Computed values

ωB97M-V/SMD//B3LYP-D4 gives the intermediate in the aqueous cleavage of the B-O bond of B(OH)F-OSi(OH)3 (a cluster model of borosilicate glass) by H2F3⁻ (3 further explicit waters, etchant at 1 mol/L, associative path; at this point: adduct) a Wiberg bond order (WBO) of the boron–oxygen bond to the leaving group of 0.80, a central B atomic charge (IAO) of 1.01 e and an IAO charge q(O) of the leaving atom of -0.92 e.

ωB97M-V/SMD//B3LYP-D4 gives the first transition state in the aqueous cleavage of the B-O bond of BF2-OSi(OH)3 (a cluster model of borosilicate glass) by HF with H3PO4 (3 further explicit waters, etchant at 1 mol/L, its parts already together, associative path; at this point: B-F forms and 2 H transfers) a Wiberg bond order (WBO) of the boron–oxygen bond to the leaving group of 0.98, a central B atomic charge (IAO) of 1.10 e, an IAO charge q(O) of the leaving atom of -0.88 e and a Wiberg bond index (WBI) for the incipient B–F bond of 0.21.